oxidised Co versus amorphous SiO2 pair: wurtzite CoO(0001) (5.7 bridging OH nm⁻²) against SiO2 with 4.1 OH nm⁻², initial uptake of bis(cyclopentadienyl)dimethylhafnium with no inhibitor, precursor at 10 Pa | transition-state theory on optB88-vdW//r2SCAN+rVV10 (no better than guessing on published processes) (remark: r2SCAN+rVV10 missed its lab check on sticking probabilities; first steps on ideal surfaces, not a film's selectivity; one patch of a glass that a learned potential made; the slab has a lower form; this approach missed its lab check on selectivity; this method nearly closes the oxide's gap; uptake on oxidised Co is rough) | log₁₀ of the uptake-rate ratio of oxidized Co to SiO2 at 150 °C -1.2 | log₁₀ of the uptake-rate ratio of oxidized Co to SiO2 at 250 °C -2.7 | log₁₀ of the uptake-rate ratio of oxidized Co to SiO2 at 350 °C -3.2